{"formula": "monoclinic Hg2Zn3Se3Te2", "sg": "Cm", "xc": "PET-OMAD-S+D3(BJ) (machine-learned potential)", "shear modulus (Hill average) [GPa]": 19.12, "Young's modulus (Hill average) [GPa]": 51.57, "Poisson's ratio (Hill average)": 0.349, "longitudinal speed of sound in a polycrystal [km/s]": 3.438, "transverse speed of sound in a polycrystal [km/s]": 1.657, "elastic Debye temperature [K]": 187.2}
{"formula": "tetragonal Ta4Co5", "sg": "I4/mmm", "xc": "EAM (force field)", "shear modulus (Hill average) [GPa]": 68.62, "Young's modulus (Hill average) [GPa]": 185.4, "elastic constant C11 [GPa]": 315.1, "elastic constant C12 [GPa]": 104.5, "elastic constant C13 [GPa]": 194.2, "elastic constant C33 [GPa]": 256.9}